{"compound": "Y₂C₃N₆", "space_group": "C2/m, no. 12", "system": "Ge-for-N substitution (Ge_N) (site 3 of 3), 1/18 substitution", "method": "DFT-LDA", "remark": "doubtful: it includes the strain energy of another functional's geometry", "energy of substitution [eV]": 6.43}
{"compound": "TiPd₂", "space_group": "I4/mmm, no. 139", "system": "Cu-for-Ti substitution (Cu_Ti), 1/9 substitution", "method": "optB88-vdW", "remark": "doubtful: it includes the strain energy of another functional's geometry", "energy of substitution [eV]": 1.66}
{"compound": "zinc-blende gallium nitride", "system": "F-for-N substitution (F_N), 1/16 substitution", "method": "OFR2", "remark": "doubtful: it includes the strain energy of another functional's geometry", "energy of substitution [eV]": 0.58}
{"compound": "In₃AlAsSb₃", "space_group": "P3m1, no. 156", "system": "S-for-As substitution (S_As), 1/4 substitution", "method": "r2SCAN meta-GGA", "energy of substitution [eV]": 0.04}
{"compound": "Mo5Si3", "space_group": "C2/c", "system": "Fe substituting for Si (next to 8 Mo and 2 Si), 1 in 12", "method": "DFT (PBEsol)", "energy of substitution [eV]": 1.01}
{"compound": "V3Sn", "space_group": "P4/mmm", "system": "In substituting for Sn, 1 in 8", "method": "HSE06 hybrid DFT", "energy of substitution [eV]": 0.76}
{"compound": "MgCu₄Bi", "space_group": "F4̄3m, no. 216", "system": "Mn-for-Cu substitution (Mn_Cu), 1/16 substitution", "method": "BLYP", "remark": "doubtful: it includes the strain energy of another functional's geometry", "energy of substitution [eV]": 0.40}
{"compound": "CaTi₂O₄", "space_group": "Cmcm, no. 63", "system": "Sc-for-Ca substitution (Sc_Ca), 1/6 substitution", "method": "MS0", "remark": "doubtful: it includes the strain energy of another functional's geometry", "energy of substitution [eV]": 0.55}
{"compound": "ZnSn₂", "space_group": "Fm3̄m, no. 225", "system": "Hg-for-Zn substitution (Hg_Zn), 1/8 substitution", "method": "r2SCAN+SOC", "energy of substitution [eV]": 0.17}
{"compound": "Y₂ScInN₄", "space_group": "Pmm2, no. 25", "system": "As-for-N substitution (As_N) (next to 3 In, 2 Sc and 1 Y), 1/16 substitution", "method": "MS1", "remark": "doubtful: it includes the strain energy of another functional's geometry", "energy of substitution [eV]": 2.35}
{"compound": "NbW₆Mo", "space_group": "Cmmm, no. 65", "system": "Hf-for-W substitution (Hf_W) (site 2 of 3), 1/24 substitution", "method": "r2SCAN meta-GGA", "energy of substitution [eV]": 0.11}
{"compound": "VTi₃C₃N", "space_group": "R3m, no. 160", "system": "P-for-N substitution (P_N), 1/4 substitution", "method": "DFT (PBEsol)", "energy of substitution [eV]": 3.64}